TiSn3S8 in P3m1, no. 156, -1% uniaxial strain along [1-100] / r2SCAN+D3(BJ) / average transverse strain: 0.214 %
Ba5Bi2OSe in P4/mmm, on the lattice of Ba5Bi2OTe / r2SCAN / bulk modulus: 30 GPa